Computed values

non-crystalline InGaZnO₄, reaction In-O + H2 → In-H + H-O of one molecule with one In-O bond, one In–O bond (2.09 Å, chosen for a low saddle-point energy), In under attack 5-fold coordinated by O, leaving O shared by 1 Zn and 2 In at 93° and 132° to the bond by r2SCAN on r2SCAN+rVV10 geometries (remark: the same calculation in r2SCAN+rVV10 missed its lab check on reaction energies; a learned potential made the glass; other bonds change too; the search is unsure in glasses with a metal; reducing the cations instead may be far more favourable; includes a lasting rearrangement of the glass) → reaction energy relative to the gas-phase molecule and the pristine glass (negative = exothermic) 0.24 eV
bare (0001) β-Si₃N₄, C atom (bonded to H and 2 O, and to N of the surface) of intact adsorbed HCOOH, surface coverage 0.67 nm⁻² by r2SCAN ΔSCF on r2SCAN+rVV10 geometries (remark: not checked against measurements; the surface is metastable, as it has a lower form; at best metastable, as a reacted form is lower) → ΔBE(C 1s) vs. C bonded to H and 2 O in HCOOH(g) -1.13 eV, ΔBE_i(C 1s) vs. gas-phase HCOOH, C bonded to H and 2 O 1.16 eV, ΔBE_final(C 1s) vs. C bonded to H and 2 O in gas-phase HCOOH -2.29 eV
reaction Al(EtCp)(CH3)2* → Al(EtCp)(CH3)* + CH3* on Al-terminated Ni2Al3(10-11) by optB88-vdW//rev-vdW-DF2 (remark: the same calculation in rev-vdW-DF2 missed its lab check; an adsorbate's ring lies on the surface, and has nearly left its metal; the saddle has no imaginary mode on a rigid slab; the saddle is mainly another motion than the bond's breaking; further bonds break past the saddle) → activation barrier relative to the adsorbed reactant 0.17 eV
MgZnO₂ (Pmc21) with 12.5% of the Mg sites occupied by Nb (2.6×10²¹ cm⁻³), chemically ordered alloy, periodic neutral impurities, r2SCAN lattice of the undoped host, spin-orbit coupling neglected by DFT (r2SCAN) (remark: the same calculation in HSE06 missed its lab check) → optical band gap widening of the undoped host with the same number of electrons in the rigid-band model 1.588 eV, electron effective mass from the plasma frequency (undoped host, rigid bands, same n) 0.601 m_0, rigid-band unscreened plasma energy of the pristine host at equal electron density 2.46 eV
reaction Ir(EtCp)(chd)* + O* → Ir(EtCp)* + cyclo[CH(O)CHCH2CH2CHCH]* on Ir(211) precovered with 7.7 O per nm², 1.82 nm² cell, chd: 1,3-cyclohexadiene by RPBE//rev-vdW-DF2 (remark: an adsorbate's ring lies on the surface, and has nearly left its metal; the barrier may be too high, as the path starts above the reactants' lowest state; the path may rise further; only an estimate, as no saddle converged; further bonds break past the saddle) → energy barrier measured from the isolated adsorbed reactants 0.46 eV
MgO, oxygen self-interstitial (Oᵢ), total magnetic moment 0 μB for q = 0 and 1 μB for q = -1 by HISS + one-dimensional multiphonon theory with HSE06 coupling (remark: a lower electronic state was found; one charge is never the lowest (negative U); other routes probably dominate; such values missed their lab check badly, and real capture can be far faster) → σ_n (direct multiphonon, 300 K, q = 0) 2.6e-23 cm², direct non-radiative multiphonon capture cross-section for holes at 300 K, defect initially in charge state -1 3e-20 cm²
amorphous In-Zn oxide (In:Zn = 5:1), O atom (neighbours Zn at 1.88 Å (which has 4 O), In at 2.02 Å (5 O), In at 2.08 Å (6 O); 3.49 Å from the defect) at an O vacancy (charge +2; the missing O was bonded to 4 In; nearest metals In at 2.3 Å, In at 2.7 Å, In at 2.7 Å, In at 2.9 Å and In at 3.5 Å) by HSE06 ΔSCF on r2SCAN geometries (remark: not checked against measurements; a learned potential made the glass; includes a lasting rearrangement of the glass; without the cell's charged background, about 0.2 eV higher per unit of positive charge) → oxygen 1s core-level binding energy minus its mean value in the film without defects -0.08 eV
AlN, silicon–hafnium defect pair (Si_{Al}–Hf_{Al}), charge +1, spin 1/2, about C1 symmetry, nucleus: Al with 4 N at 1.86 to 1.89 Å, 3.18 Å from the atom with the most spin by hybrid DFT (HSE06) (remark: sensitive to the k-mesh; the isotropic part lacks core polarization) → isotropic hyperfine parameter a for ²⁷Al 32.7 MHz, ²⁷Al dipolar hyperfine coupling b (A_∥ = a_iso + 2b) 2.21 MHz
α-Al₂O₃, oxygen–silicon defect pair (Oᵢ–Si_{Al}), C1-symmetric defect with net charge +1 by DFT (r2SCAN) → mean Si–O distance (defect Si to 2 O neighbours) 1.680 Å, O–O bond length at the defect 1.412 Å, net μ_spin 0 μB
an extra V atom in amorphous Ni50Ta50, relaxed from the largest voids, mean over sites by DFT (r2SCAN) (remark: a learned potential made the glass) → net Bader charge on V in the relaxed resting position 0.52 e, Bader atomic volume of V in the relaxed resting position 11.6 Å3, magnetic moment of V at rest 0.7 μB, shortest V–X distance (X = any atom), relaxed geometry 2.40 Å
cubic BAs (F-43m), Sb on B's site, net spin 0 μB at charge +2 and 1 μB at charge +1 by hybrid DFT (HSE06) (remark: such energies were too low in their lab check) → E_em^vert (e⁻ capture, initial q = +2) 0.73 eV, vertical absorption energy for exciting an electron from the defect at charge +1 to the conduction band 0.89 eV, vertical luminescence energy for valence-band hole capture, initial defect charge +1 0.93 eV, E_abs for hole photoemission to the valence band from q = +2 (vertical) 1.10 eV
As substituting for Si at the coincidence interface of tetragonal MoSi2(110) with N-terminated wurtzite AlN(000-1), one solute atom per 0.71 nm², matched at 4:9 surface cells, rotated by 0.1°, AlN strained by -2.8% and -3.1% by RPBE (remark: not checked against measurements; an idealized interface, with no sites tried inside the AlN) → min E_seg vs. substitutional solute in bulk MoSi₂ (E_seg < 0: segregation favored) -0.53 eV
α-cristobalite SiO2(101) with 4.9 single silanols per nm², reaction O-H* + Co(iPr-amd)2 → O-Co(iPr-amd)* + HiPr-amd (first ligand exchange; iPr-amd = N,N'-diisopropylacetamidinato), 1.63 nm² cell by ωB97M-V//r2SCAN+rVV10 (remark: not checked against measurements; its electronic state is in doubt) → binding energy before reaction (negative if bound) -1.06 eV
Ga dangling bond (backed by two As and one O) with Ge in place of the Ga near the interface of Al2O3 on cation-terminated In0.5Ga0.5As(001), interface 2: In₀.₅Ga₀.₅As(001)/Al₂O₃, lower In₀.₅Ga₀.₅As face, cation termination, 0.3 Å into In₀.₅Ga₀.₅As by TASK (remark: one site in one model; shallow levels aren't counted) → stable charge state across the In₀.₅Ga₀.₅As band gap 0.00 e
activated complex in the gas-phase protolytic reaction between ZrCl₂F₂ and HF that yields ZrClF₃ and HCl, singlet pathway by ωB97X-D3(BJ) → length of the forming H–Cl bond 1.50 Å, Mayer bond order of the forming H-Cl bond 0.55
bare WC(0001), ending in W, ordered monolayer of the phosphonic acid C12H27O3P (R-PO(OH)2 → RPO3H* + ½ H2, R = dodecyl), 4.55 molecules/nm², 1 per cell by rev-vdW-DF2 (remark: this kind of calculation missed its lab check; such tilts were far too large) → off-normal tilt of the molecular chains 38 deg